Calculated properties

## MnP-type platinum silicide, -2% biaxial strain in the (001) plane
PET-OMAD-S (machine-learned potential) results
frequency of the lowest Γ-point optical mode (negative values denote imaginary frequencies): 27.44 cm⁻¹

## Mg2TiGeO6 (space group R3)
PBE results
frequency of the lowest Γ-point optical mode (negative values denote imaginary frequencies): 188.2 cm⁻¹
mean clamped-ion dielectric constant: 4.306

## Cd4SSe2Te (space group P3m1), +2% biaxial strain in the (0001) plane, other dimensions held
PET-OMAD-S (machine-learned potential) results
frequency of the lowest Γ-point optical mode (negative values denote imaginary frequencies): 28.07 cm⁻¹

## CdMgSTe (space group P3m1), +1% biaxial strain in the (0001) plane
PW91 results
frequency of the lowest Γ-point optical mode (negative values denote imaginary frequencies): 42.47 cm⁻¹

## iron(II) sulfide, 2D sheet
SevenNet-0 (machine-learned potential) results
frequency of the lowest Γ-point optical mode (negative values denote imaginary frequencies): 159.6 cm⁻¹

## Hg2SSe (space group P3m1), -1.5% biaxial strain in the (0001) plane
Stillinger-Weber (force field) results
frequency of the lowest Γ-point optical mode (negative values denote imaginary frequencies): 49.89 cm⁻¹

## beta-Ge3N4 (space group P63/m), +1.5% biaxial strain in the (0001) plane
PBEsol results
frequency of the lowest Γ-point optical mode (negative values denote imaginary frequencies): 105.4 cm⁻¹
mean clamped-ion dielectric constant: 5.304

## Nb3HfO8 (space group Cm)
PET-OMat-S (machine-learned potential) results
frequency of the lowest Γ-point optical mode (negative values denote imaginary frequencies): 78.06 cm⁻¹

## hcp Pd (space group P63/mmc), +6.75% shear strain between [1-100] and [0001]
CHGNet 0.3.0 (machine-learned potential) results
frequency of the lowest Γ-point optical mode (negative values denote imaginary frequencies): 62.33 cm⁻¹

## In2Sc2YN5 (space group Imm2)
PET-MAD-S 1.6 (machine-learned potential) results
frequency of the lowest Γ-point optical mode (negative values denote imaginary frequencies): 110.7 cm⁻¹

## MgSn3O4 (space group Amm2), +1.6% biaxial strain in the (001) plane
PBE+D3(BJ) results
frequency of the lowest Γ-point optical mode (negative values denote imaginary frequencies): 74.54 cm⁻¹
mean clamped-ion dielectric constant: 6.342

## In4PAs3 (space group P-43m), +1.6% uniaxial strain along [111]
PBEsol results
frequency of the lowest Γ-point optical mode (negative values denote imaginary frequencies): 50.81 cm⁻¹

## zinc oxide (space group F-43m), -1.5% biaxial strain in the (111) plane
PBEsol results
frequency of the lowest Γ-point optical mode (negative values denote imaginary frequencies): 395.5 cm⁻¹

## Sc5BN6 (space group P3m1)
PET-MAD-S 1.6 (machine-learned potential) results
frequency of the lowest Γ-point optical mode (negative values denote imaginary frequencies): -325.2 cm⁻¹

## TiSnSi2O8 (space group Pmmm)
PBE results
frequency of the lowest Γ-point optical mode (negative values denote imaginary frequencies): -157.7 cm⁻¹
mean clamped-ion dielectric constant: 4.859

## ZnCdMg2O4 (space group P4mm)
MACE-MPA-0 (machine-learned potential) results
frequency of the lowest Γ-point optical mode (negative values denote imaginary frequencies): 81.09 cm⁻¹

## CdK2SiSe4 (space group I-4), +1% uniaxial strain along [110]
PET-OMAD-S (machine-learned potential) results
frequency of the lowest Γ-point optical mode (negative values denote imaginary frequencies): 25.24 cm⁻¹

## GeSi3 (space group R3m)
GFN1-xTB (tight binding) results
frequency of the lowest Γ-point optical mode (negative values denote imaginary frequencies): 79.09 cm⁻¹

## Zr2Hf2CN2 (space group R3m)
SevenNet-l3i5 (machine-learned potential) results
frequency of the lowest Γ-point optical mode (negative values denote imaginary frequencies): 65.71 cm⁻¹

## InScN2 (space group P4/mmm)
PET-MAD-S 1.6 (machine-learned potential) results
frequency of the lowest Γ-point optical mode (negative values denote imaginary frequencies): 169.5 cm⁻¹

## rock-salt scandium nitride (space group Fm-3m), +3% biaxial strain in the (001) plane, other dimensions held
PBE results
frequency of the lowest Γ-point optical mode (negative values denote imaginary frequencies): 182.3 cm⁻¹

## Zr2FeCuO6 (space group R3)
MACE-MPA-0 (machine-learned potential) results
frequency of the lowest Γ-point optical mode (negative values denote imaginary frequencies): 76.96 cm⁻¹

## AgPdMg2 (space group P4/mmm), +2.4% biaxial strain in the (110) plane
PBE results
frequency of the lowest Γ-point optical mode (negative values denote imaginary frequencies): 81.51 cm⁻¹

## ThPb3 (space group Pm-3m)
PBEsol results
frequency of the lowest Γ-point optical mode (negative values denote imaginary frequencies): 70.83 cm⁻¹

## tungsten disulfide (space group P63/mmc), +3.6% biaxial strain in the (0001) plane, other dimensions held
PBE+D3(BJ) results
frequency of the lowest Γ-point optical mode (negative values denote imaginary frequencies): 24.78 cm⁻¹

## PdHfTe4 (space group P2/m)
rVV10 results
frequency of the lowest Γ-point optical mode (negative values denote imaginary frequencies): -51.77 cm⁻¹

## GaIn3BN5 (space group R3m)
GFN1-xTB (tight binding) results
frequency of the lowest Γ-point optical mode (negative values denote imaginary frequencies): -305.6 cm⁻¹

## AgTa2 (space group I4/mcm)
EAM (force field) results
frequency of the lowest Γ-point optical mode (negative values denote imaginary frequencies): 55.00 cm⁻¹

## PtSn3S7Se (space group R3m)
PBEsol results
frequency of the lowest Γ-point optical mode (negative values denote imaginary frequencies): 62.53 cm⁻¹

## Sn6In3CuAu2 (space group P3m1)
PET-OMat-S (machine-learned potential) results
frequency of the lowest Γ-point optical mode (negative values denote imaginary frequencies): 24.19 cm⁻¹

## NbZr4N5 (space group Immm)
PET-OMat-S (machine-learned potential) results
frequency of the lowest Γ-point optical mode (negative values denote imaginary frequencies): 101.8 cm⁻¹

## zirconium titanate (space group I-4m2), -1.5% uniaxial strain along [001]
PBE results
frequency of the lowest Γ-point optical mode (negative values denote imaginary frequencies): -179.9 cm⁻¹